Sc₂TiZn₃ [P4/mmm], (110) surface plane, 9.1 Å film by DFT (r2SCAN) -> mean distance to the nearest neighbour 2.742 Å, distance between the film's outermost nuclei 7.252 Å, shortest distance between two atoms 2.616 Å
Co₃Ni [Pmmn], (100) surface plane, 7.9 Å film by DFT (PBEsol) -> mean distance to the nearest neighbour 2.389 Å, distance between the film's outermost nuclei 5.952 Å, shortest distance between two atoms 2.379 Å
NbSn₂S₆ [P3̄1m], 2D sheet, 1 layer by r²SCAN+D3(BJ) -> mean distance to the nearest neighbour 2.507 Å, height between the outermost atoms 2.861 Å, lattice constant a 6.339 Å
ZrIr₆Al₅ [Cmmm], (010) surface plane, 18.8 Å film by DFT (r2SCAN) -> mean distance to the nearest neighbour 2.599 Å, distance between the film's outermost nuclei 17.09 Å, shortest distance between two atoms 2.556 Å
Pr₂BiO₂ [I4/mmm], (101) surface plane, 11.3 Å film by DFT (PBEsol) -> mean distance to the nearest neighbour 2.449 Å, distance between the film's outermost nuclei 9.919 Å, shortest distance between two atoms 2.180 Å
V₇Co₆ [R3̄m], (101̄1) surface plane, 8.0 Å film by DFT (r2SCAN) -> mean distance to the nearest neighbour 2.352 Å, distance between the film's outermost nuclei 7.262 Å, shortest distance between two atoms 2.282 Å
AgAs2 [P21/c], (110) surface, 11.9 Å film by DFT (PBEsol) -> mean distance to the nearest neighbour 2.470 Å, distance between the film's outermost nuclei 11.53 Å, shortest distance between two atoms 2.359 Å
TaPt₅ [C2/m], (110) surface plane, 14.1 Å film by DFT (r2SCAN) -> mean distance to the nearest neighbour 2.694 Å, distance between the film's outermost nuclei 12.81 Å, shortest distance between two atoms 2.584 Å